First-principles data

formula  system  theory  remark  result
H₃O⁺-promoted hydrolysis of the Si–N bond of the Si3N4 model cluster Si(NH₂)₂F-NHSiH₃ in water  1 further explicit water, etchant at 1 mol/L, associative path  PBE0-D3(BJ)/SMD//B3LYP-D4  this method missed its lab check; with so few waters the separated reactants lie too high, so the etchant seems too reactive  Gibbs free energy change for forming the third intermediate (adduct) from the isolated reactants at 25 °C -112.0 kJ mol⁻¹; ΔG(TS4) vs. separated reactants (Si–N cleavage, 25 °C) -92.6 kJ mol⁻¹; relative free energy of the product complex (PC) at 25 °C, with the sum of the isolated reactants set to zero -126.3 kJ mol⁻¹
H₃PO₄-mediated Si–N bond cleavage in the Si(NH₂)₂F-NHSiH₃ cluster model of SiN_x in water  4 further explicit waters, etchant at 1 mol/L, associative path  PBE0-D3(BJ)/SMD//B3LYP-D4  this method missed its lab check  Gibbs free energy change for forming the third intermediate (adduct) from the isolated reactants at 25 °C -57.8 kJ mol⁻¹; free energy of the adduct INT4 relative to the isolated reactants at 25 °C -62.1 kJ mol⁻¹; ΔG(TS5) vs. separated reactants (2 H transfers, 25 °C) -56.3 kJ mol⁻¹; ΔG for forming the fifth intermediate, an adduct, from the separate reactants at 25 °C -89.7 kJ mol⁻¹; Gibbs energy ΔG of transition state 6 (silicon–nitrogen bond cleavage) at 25 °C referenced to the reactants at infinite separation -51.6 kJ mol⁻¹; relative free energy of the product complex (PC) at 25 °C, with the sum of the isolated reactants set to zero -97.3 kJ mol⁻¹
the aqueous cleavage of the Si-O bond of Si(OH)F2-OSi(OH)3 (a cluster model of SiO2) by acid hydrolysis with H3O⁺  3 further explicit waters, etchant at 1 mol/L, associative path  LC-ωPBE-D3(BJ)/SMD//B3LYP-D4  this method missed its lab check; probably too high, as the hydronium must stay beside the bond  Gibbs free energy change for forming the third intermediate (adduct) from the isolated reactants at 25 °C 62.5 kJ mol⁻¹; ΔG(TS4) vs. separated reactants (Si–O cleavage, 25 °C) 73.7 kJ mol⁻¹; relative free energy of the product complex (PC) at 25 °C, with the sum of the isolated reactants set to zero 47.2 kJ mol⁻¹
HF-mediated Si–N bond cleavage in the Si(NH₂)F₂-N(SiH₃)₂ cluster model of SiN_x in water  3 further explicit waters, etchant at 1 mol/L, associative path  r2SCAN-D4/SMD//B3LYP-D4  this method missed its lab check  Gibbs free energy change for forming the third intermediate (adduct) from the isolated reactants at 25 °C -63.3 kJ mol⁻¹; ΔG(TS4) vs. separated reactants (Si–N cleavage, 25 °C) -44.4 kJ mol⁻¹; relative free energy of the product complex (PC) at 25 °C, with the sum of the isolated reactants set to zero -77.5 kJ mol⁻¹
the aqueous cleavage of the Si-Si bond of SiH2(OH)-SiF3 (a cluster model of silicon) by HF2⁻  3 further explicit waters, etchant at 1 mol/L, associative path  r2SCAN-D4/SMD//B3LYP-D4  this method missed its lab check  free energy of the third intermediate, with the bond cleaved and a new group attached to the centre, with respect to the isolated reactants at 25 °C 8.3 kJ mol⁻¹; relative free energy of the product complex (PC) at 25 °C, with the sum of the isolated reactants set to zero -113.4 kJ mol⁻¹
the aqueous cleavage of the Si-N bond of Si(NH2)3-NHSiH3 (a cluster model of silicon nitride) by acetic acid  3 further explicit waters, etchant at 1 mol/L, associative path  PBE0-D3(BJ)/SMD//B3LYP-D4  this method missed its lab check  Gibbs free energy change for forming the third intermediate (adduct) from the isolated reactants at 25 °C -16.5 kJ mol⁻¹; free energy of the adduct INT4 relative to the isolated reactants at 25 °C 27.1 kJ mol⁻¹; ΔG for forming the fifth intermediate, an adduct, from the separate reactants at 25 °C 13.2 kJ mol⁻¹; Gibbs energy ΔG of transition state 6 (silicon–nitrogen bond cleavage) at 25 °C referenced to the reactants at infinite separation 23.9 kJ mol⁻¹; relative free energy of the product complex (PC) at 25 °C, with the sum of the isolated reactants set to zero -46.4 kJ mol⁻¹
Si–N bond scission by aqueous HF/HCl in the SiN_x model cluster SiF₃-N(SiH₃)₂  3 further explicit waters, etchant at 1 mol/L, its parts already together, associative path  ωB97M-V/C-PCM//B3LYP-D4  this method missed its lab check  Gibbs free energy change for forming the third intermediate (adduct) from the isolated reactants at 25 °C -1.8 kJ mol⁻¹; ΔG(TS4) vs. separated reactants (Si–N cleavage, 25 °C) 7.8 kJ mol⁻¹; relative free energy of the product complex (PC) at 25 °C, with the sum of the isolated reactants set to zero -49.6 kJ mol⁻¹
the aqueous cleavage of the Si-N bond of Si(NH2)2(OH)-NHSiH3 (a cluster model of silicon nitride) by acid hydrolysis with H3O⁺  3 further explicit waters, etchant at 1 mol/L, associative path  r2SCAN-D4/SMD//B3LYP-D4  this method missed its lab check  Gibbs free energy change for forming the third intermediate (adduct) from the isolated reactants at 25 °C -30.0 kJ mol⁻¹; ΔG_TS4 relative to the sum of the isolated reactants (transfer of 2 H, T = 25 °C) -25.6 kJ mol⁻¹; free energy of the adduct INT4 relative to the isolated reactants at 25 °C -75.2 kJ mol⁻¹; ΔG(TS5, Si-N breaking) at 25 °C relative to separated reactants -54.0 kJ mol⁻¹; relative free energy of the product complex (PC) at 25 °C, with the sum of the isolated reactants set to zero -110.1 kJ mol⁻¹
aqueous Si(OH)₃-NHCH₃ + F⁻ reaction (Si–N cleavage, SiCN cluster model)  3 further explicit waters, etchant at 1 mol/L, associative path  ωB97M-V/C-PCM//B3LYP-D4  this method missed its lab check  Gibbs free energy change for forming the third intermediate (adduct) from the isolated reactants at 25 °C 2.8 kJ mol⁻¹; ΔG(TS4) vs. separated reactants (Si–N cleavage, 25 °C) 12.4 kJ mol⁻¹; relative free energy of the product complex (PC) at 25 °C, with the sum of the isolated reactants set to zero 4.3 kJ mol⁻¹
H₃PO₄-assisted hydrolysis of the Si–O bond in the SiO₂ cluster model Si(OH)₂F-OSiH₃ in aqueous solution  3 further explicit waters, etchant at 1 mol/L, associative path  r2SCAN-D4/SMD//B3LYP-D4  this method missed its lab check; a structure keeps a stray imaginary mode  Gibbs free energy change for forming the third intermediate (adduct) from the isolated reactants at 25 °C 40.0 kJ mol⁻¹
aqueous Si(OSiH₃)₂F-OSiH₃ + F⁻ reaction (Si–O cleavage, SiO₂ cluster model)  3 further explicit waters, etchant at 1 mol/L, associative path  r2SCAN-D4/SMD//B3LYP-D4  this method missed its lab check  Gibbs free energy change for forming the third intermediate (adduct) from the isolated reactants at 25 °C 51.4 kJ mol⁻¹; ΔG(TS4) vs. separated reactants (Si–O cleavage, 25 °C) 54.1 kJ mol⁻¹; relative free energy of the product complex (PC) at 25 °C, with the sum of the isolated reactants set to zero 12.4 kJ mol⁻¹
Hf–O bond cleavage in Hf(OH)₃-OHf(OH)₃ (a cluster model of HfO₂) by H₂O₂ in aqueous solution with the reagent's O–O bond left intact  3 further explicit waters, etchant at 1 mol/L, a path on which the metal first binds the new group  ωB97M-V/SMD//B3LYP-D4  this method missed its lab check; includes the metal's uptake of water; the metal may hold too few waters; forms with a further bridge, which can be much lower, were left out  Gibbs free energy of the third intermediate (bond intact, new non-water ligand on the metal) relative to the separated reactants at 25 °C -92.6 kJ mol⁻¹; ΔG_TS4 relative to the sum of the isolated reactants (transfer of 2 H, T = 25 °C) -38.0 kJ mol⁻¹; Gibbs energy of the fourth intermediate relative to the separated reactants (with the bond whole and a new group other than water on the metal, 25 °C) -46.6 kJ/mol; ΔG(TS5, Hf-O breaking) at 25 °C relative to separated reactants -38.4 kJ mol⁻¹; relative free energy of the product complex (PC) at 25 °C, with the sum of the isolated reactants set to zero -51.3 kJ mol⁻¹
H₃PO₄-mediated Si–N bond cleavage in the Si(NH₂)₃-NHSiF₃ cluster model of SiN_x in water  3 further explicit waters, etchant at 1 mol/L, associative path  r2SCAN-D4/SMD//B3LYP-D4  this method missed its lab check  Gibbs free energy change for forming the third intermediate (adduct) from the isolated reactants at 25 °C -19.9 kJ mol⁻¹; ΔG(TS4) vs. separated reactants (Si–N cleavage, 25 °C) -14.6 kJ mol⁻¹; relative free energy of the product complex (PC) at 25 °C, with the sum of the isolated reactants set to zero -63.5 kJ mol⁻¹
aqueous cleavage of the Si-O bond of Si-OH at a corner of the cage Si4O6, whose other corners bear H (a cluster model of SiO2) by F⁻  3 further explicit waters, etchant at 1 mol/L, associative path  ωB97M-V/SMD//B3LYP-D4  this method missed its lab check  Gibbs free energy change for forming the third intermediate (adduct) from the isolated reactants at 25 °C 10.7 kJ mol⁻¹; ΔG(TS4) vs. separated reactants (Si–O cleavage, 25 °C) 17.4 kJ mol⁻¹
HF-mediated Si–N bond cleavage in the Si(NH₂)₂(OH)-N(SiH₃)₂ cluster model of SiN_x in water  3 further explicit waters, etchant at 1 mol/L, associative path  LC-ωPBE-D3(BJ)/SMD//B3LYP-D4  this method missed its lab check  Gibbs free energy change for forming the third intermediate (adduct) from the isolated reactants at 25 °C -65.7 kJ mol⁻¹; free energy of the adduct INT4 relative to the isolated reactants at 25 °C 1.4 kJ mol⁻¹; G(TS5) − G(separated reactants) for H transfer at 25 °C 5.2 kJ mol⁻¹; ΔG for forming the fifth intermediate, an adduct, from the separate reactants at 25 °C -1.8 kJ mol⁻¹; Gibbs energy ΔG of transition state 6 (silicon–nitrogen bond cleavage) at 25 °C referenced to the reactants at infinite separation 5.9 kJ mol⁻¹; relative free energy of the product complex (PC) at 25 °C, with the sum of the isolated reactants set to zero -64.3 kJ mol⁻¹
aqueous cleavage of the Si-Si bond of Si(NH2)3-SiH3 (a cluster model of silicon-rich nitride) by HF  3 further explicit waters, etchant at 1 mol/L, associative path  PBE0-D3(BJ)/SMD//B3LYP-D4  this method missed its lab check  Gibbs free energy change for forming the third intermediate (adduct) from the isolated reactants at 25 °C -57.2 kJ mol⁻¹; Gibbs energy of the Si–F bond-forming transition state TS4 referenced to infinitely separated reactants at 25 °C -7.4 kJ mol⁻¹; free energy of the adduct INT4 relative to the isolated reactants at 25 °C -47.3 kJ mol⁻¹; Gibbs energy of the fifth transition state relative to the separated reactants (Si-Si breaks, 25 °C) -8.8 kJ/mol; Gibbs energy of the fifth intermediate relative to the separated reactants (with the bond broken and a new group on the center, 25 °C) -55.0 kJ/mol; Gibbs energy of the sixth transition state relative to the separated reactants (H transfer, 25 °C) -49.5 kJ/mol